Calculated properties

gaseous Zn(NEt2) (name: (diethylamido)zinc) was studied in ωB97X-D3(BJ), where its Hirshfeld charge on Zn equals 0.25 e, its total Hirshfeld charge of the N(C2H5)2 fragment equals -0.25 e, its Hirshfeld spin density on Zn equals 0.84 and its Hirshfeld spin population of the diethylamido group equals 0.15.

Within PBEsol on r2SCAN+rVV10 geometries, (B_Al, O_N) defect pair at the 180° domain wall parallel to (11-20) in hexagonal wurtzite AlN (inversion domain boundary of armchair type, boundary area per complex 107 Å², charge state +1, constituents at (0.333, 0.667, 0) and (-0.333, 0.333, 0) in the nonpolar reference structure, boundary forced to stay flat as it advances) (remark: not checked against measurements) is found to have a barrier to domain-wall motion in the defect-free reference, same wall area of 1.873 eV.

Within HSE06 ΔSCF on r2SCAN+rVV10 geometries, a surface Ga atom (bonded to 3 O, and to O of the adsorbate; 1.3 Å below the adsorbate-free surface's top heavy atom) beside intact adsorbed CO2 on amorphous InGaZnO4 with 6.9 OH groups/nm² (surface coverage 0.86 nm⁻²) (remark: its lab check passed, but had no case like this; one small patch, and a learned potential made the glass; the surface is metastable, as it has a lower form; its calibration, in a metal, may not carry over; at best metastable, as a reacted form is lower; a bond of the surface opens) is found to have a Ga 2p3/2 binding energy (referenced to the vacuum level of the adsorbate-free surface, calibrated to one measured line) of 1122.59 eV.

The reaction [C4H10O3P]H* + Hf(OtBu)4 → [C4H10O3P]Hf(OtBu)3* + tBuOH (Hf(OtBu)4 = tetrakis(tert-butoxo)hafnium) at a full inhibitor layer of butylphosphonic acid (bound by BuPO3H2 + OH* → PC4H10O3* + H2O; 3.3 per nm²) on amorphous HfO2 with 6.7 OH per nm² (1.19 nm² cell, gas at 10 Pa) was studied in transition-state theory on r2SCAN+rVV10 (remark: not checked against measurements; one patch of a glass that a learned potential made; with estimated vibrations), where its log k_b (base 10, backward reaction, s⁻¹) at 250 °C equals 9.9, its k_B T² d ln k_des/dT for the gaseous product at 250 °C equals 0.32 eV, its log10 A (s⁻¹) for desorption of the gaseous product at 250 °C equals 15.8, its log10 of the first-order rate constant for desorption of the gaseous product in s⁻¹ at 250 °C equals 12.8 and its log10 of the reaction probability per surface collision at 250 °C equals -14.6.

Within r2SCAN+rVV10, the ligand transfer O* + CCl4 → O-CCl3* + Cl*, which hands Cl to a top Sn atom (originally bonded to 5 O) on pristine rutile SnO2(110) (1.29 nm² slab cell) (remark: sensitive to the slab's thickness; the saddle covers only part of the step; the saddle may be that of another motion) is found to have a Bader charge of the reacting Sn atom at the transition state of 2.53 e, a Bader charge of the reacting O atom at the transition state of -1.25 e, a Bader charge of the reacting C atom at the transition state of 0.49 e and a Bader charge of the reacting Cl atom at the transition state of -0.63 e.

Within scalar-relativistic r2SCAN, a free pair of neutral neon and arsenic atoms (lowest potential curve found, separated-atom asymptote set to zero) (remark: not checked against measurements) is found to have an interatomic potential at 1.6 Å of 4.888 eV, an interatomic potential at 1.8 Å of 3.085 eV, an interatomic potential at 2 Å of 1.791 eV, an interatomic potential at 2.2 Å of 0.955 eV, an interatomic potential at 2.4 Å of 0.499 eV and an interatomic potential at 2.6 Å of 0.253 eV.

Within PBEsol + Boltzmann transport with a constant mean free path, orthorhombic Li2La2Ge3 (space group No. 63) (DFT-r2SCAN optimised structure, a_0 < c_0 < b_0) (remark: not checked against measurements) is found to have a three-axis average of the transverse orbital MR at a field-mean free path product of 100 T nm of 8.8 %, a three-axis average of the transverse orbital MR at a field-mean free path product of 1000 T nm of 230 %, a longitudinal orbital MR ratio [ρ(B) − ρ(0)]/ρ(0) at Bℓ = 100 T nm, three-axis mean of 4.1 % and a longitudinal orbital MR ratio [ρ(B) − ρ(0)]/ρ(0) at Bℓ = 1000 T nm, three-axis mean of 41 %.

An O atom (bonded to 4 In; 3.78 Å from the defect) at an O vacancy (charge 0; the missing O was bonded to 3 In and 1 Zn; nearest metals In at 1.7 Å, In at 1.8 Å, In at 2.7 Å, Zn at 2.7 Å and In at 3.6 Å) in amorphous phase of In-Ga-Zn-O with 5:1:3 cation stoichiometry was studied in LAK on r2SCAN geometries (remark: such values missed their lab check; a learned potential made the glass), where its electric quadrupole coupling constant C_Q of the O-17 nucleus equals 3.94 MHz.

Within rev-vdW-DF2, interstitial nitrogen beneath the stepped Mo(321) surface (N in its lowest-energy position at 2.15–4.3 Å depth, 1.8 atoms nm⁻²) (remark: this method missed its lab check on pure metals) is found to have an absorption energy of N relative to NH3(g) − 3/2 H2(g) (negative = exothermic) of 1.08 eV and an energy difference ΔE with respect to N at the surface adsorption site of 1.88 eV.

A Zn atom (bonded to 3 O; 1.44 Å from the defect) at an O vacancy holding one H (charge -1; as H on metal; the missing O was bonded to 1 Ga and 3 Zn; nearest metals Zn at 1.4 Å, Zn at 1.4 Å, Zn at 1.6 Å, Zn at 3.4 Å and Zn at 3.4 Å) in amorphous In-Ga-Zn oxide (In:Ga:Zn = 1:3:6) was studied in r²SCAN (remark: not checked against measurements; a learned potential made the glass; metals trap two of the electrons, and in HSE06 such forms are almost never as stable as charge +1; without the cell's charged background, about 0.2 eV higher per unit of positive charge; with the core hole its sign may differ), where its initial-state ΔBE(Zn 1s) vs. the Zn mean in the defect-free film equals 0.42 eV and its initial-state Zn 1s core-level shift (CLS) from the same atom's binding energy in the pristine structure equals 0.14 eV.

the reaction of [Ti(OH)4(H2O)2] with NO3⁻ and H⁺ in water to give [TiO(NO3)(OH)(H2O)3] and H2O (ligand, in any protonation state: nitrate) was studied in ωB97M-V/SMD//B3LYP-D4 with no outer waters and a literature proton hydration energy (remark: not checked against measurements, and ωB97M-V/SMD's mean absolute error on binding constants is 8.1 log units), where its log K at 25 °C equals 1.9 and its Δ_rG° at 25 °C equals -11.0 kJ mol⁻¹.

Within PBE0-D3(BJ)/SMD//B3LYP-D4, water-induced Si-C bond scission in the SiF3-CH2CH2SiH3 cluster model of SiC or SiCO in aqueous solution (neat H₂O, associative path, 3 added explicit H₂O) (remark: this method missed its lab check) is found to have a Δ‡G at 25 °C (greatest increase from the reactants or any preceding local minimum) of 141.8 kJ mol⁻¹ and a lg(k/s⁻¹) per bond from Eyring theory in pure H2O at 25 °C of -12.0.

Within optB88-vdW//r2SCAN+rVV10, the reaction N-H* + Ru(EtCp)2 → N-Ru(EtCp)* + EtCpH (Ru(EtCp)2 = bis(ethylcyclopentadienyl)ruthenium) at a full inhibitor layer of benzoic acid (bound by PhCOOH + NH2* → C7H5O2* + NH3; 4.3 per nm²) on a-Si3N4 with 4.3 NH2/nm² and 4.3 NH/nm² (in-plane cell area 1.16 nm²) (remark: not checked against measurements; from a constrained structure, not a true saddle; its edge-sharing tetrahedra may be unusually reactive; one patch of a glass that a learned potential made; the slab has a lower form) is found to have a saddle-point energy relative to the isolated reactants of 9.11 eV, a barrier height measured from the adsorbed state of 10.03 eV and a ΔE_TS, inhibited minus uninhibited surface, each at its best site of 7.81 eV.

Within BEEF-vdW on rescaled rev-vdW-DF2 geometries, one As atom replacing one Si atom 4.6 Å under the Si-terminated (111) face of NiSi2 (remark: the same calculation in rev-vdW-DF2 missed its lab check on pure metals) is found to have a formation energy of substitutional As at the Si site relative to AsH3(g) − 3/2 H2(g) and Si(s) of 0.12 eV.

Within PBE0-D3(BJ)//ωB97X-D3(BJ), gaseous WF2(OH) (name: difluoro(hydroxo)tungsten) (remark: not checked against measurements) is found to have an anion VDE of 1.09 eV.

Within HSE06, interstitial Fe in diamond cubic Si (space group Fd-3m) (in its lowest form at each charge) is found to have an E(+1/0) - E_VBM of 0.74 eV, a rate of change with pressure of E_T − E_V for the (+1/0) level of -28 meV/GPa and a shift per unit pressure of the (+1/0) trap depth measured from the conduction band edge, E_C − E_T of 10 meV/GPa. In the lab, Si (Fd-3m) shows a defect level above the valence band of 0.4 eV (single crystal, for Fe, interstitial, donor).

The reaction O-H* + MoO2(acac)2 → O-MoO2(acac)* + Hacac (MoO2(acac)2 = bis(acetylacetonato)dioxomolybdenum) on amorphous Ta2O5 with 4.7 OH/nm² (1.27 nm² slab cell, gas phase at 10 Pa) was studied in transition-state theory on HSE06-D3(BJ)//r2SCAN+rVV10 (remark: r2SCAN+rVV10 missed its lab check on sticking probabilities; a higher saddle may lie on the way; a lower path may exist; one patch of a glass that a learned potential made; the slab has a lower form), where its log10 of the net rate per site in s⁻¹ at 150 °C, for this reaction in the absence of competing ones equals 4.2, its log10 of the net rate per site in s⁻¹ at 250 °C, for this reaction in the absence of competing ones equals 4.1, its log10 of the net rate per site in s⁻¹ at 350 °C, for this reaction in the absence of competing ones equals 4.1 and its log10 of the net rate per site in s⁻¹ at 450 °C, for this reaction in the absence of competing ones equals 4.0.

Within HSE06 on r2SCAN+rVV10 geometries, wurtzite-type AlN with lanthanum on 8.33% of the cation sites, filling adjoining basal planes sequentially (lowest unconstrained ferroelectric switching pathway identified for 48 f.u., Al44La4N48 supercell, zero external stress) (remark: not checked against measurements) is found to have an energy barrier for polarization reversal of 66.1 meV per formula unit.

AlCl3 on clean IrO2(110) (adsorbed as the whole molecule, 0.83 per square nanometre) was studied in rev-vdW-DF2 (remark: partly dissociated, with a bond stretched by over 18%; the thin slab distorts), where its shortest bond length between an Cl atom of the adsorbate and an Ir atom of the surface equals 2.32 angstrom.

gamma-TiCu (space group No. 129) (r2SCAN lattice parameters and atomic positions) was studied in HSE06 + Boltzmann transport with a constant mean free path (remark: the same calculation in r2SCAN missed its lab check; a component's sign depends on the scattering that is assumed), where its ordinary Hall coefficient R_0 at 295 K in a weak field parallel to a (negative for electron-like carriers) equals 0.251 ×10⁻¹⁰ m³/C, its initial slope dρ_H/dB of the ordinary Hall resistivity at 295 K for B ∥ c (negative if electron-like) equals 0.500 ×10⁻¹⁰ m³/C and its ordinary Hall coefficient R_0 in the weak-field limit at 295 K, averaged over directions (negative for electron-like carriers) equals 0.334 ×10⁻¹⁰ m³/C.

Within one-shot HSE06 on r2SCAN+rVV10 orbitals and geometries, a free-standing (100) film of 7 cation layers cut from body-centred tetragonal (P42/mnm) GaN (pristine surface, indexed using lattice parameters 5.5, 5.5 and 3.2 Å) (remark: not checked against measurements) is found to have a surface energy (mean of both faces) of 1.20 J m⁻², a total energy with respect to the bulk wurtzite structure (space group P63mc) of 290.8 meV per cation and an energy of the crystal that it was cut from relative to the bulk wurtzite (P63mc) phase of 104.0 meV per cation.

A substitutional chlorine impurity at the oxygen site (Cl_{O}) in anatase titanium dioxide was studied in r²SCAN, where its Bader charge on Cl for defect charge state q = +1 equals -0.61 e.

Within r2SCAN+rVV10, Ru2 cluster adsorbed on monolayer MoSe2 (unreacted on the surface) (remark: this method missed its lab check; rests on an intact structure that is metastable against reacting with the surface; the flat form isn't level) is found to have an energy of the heaped or upright form less the flat-lying form of 0.49 eV.

the reaction cyclo[C(CH2CH3)(SiH2)CHCHCHCH]* → (EtCp)* + SiH2* on Ru/Si-terminated CsCl-type RuSi(110) was studied in rev-vdW-DF2 (remark: not checked against measurements), where its ΔE of reaction with adsorbates at infinite separation equals 0.33 eV.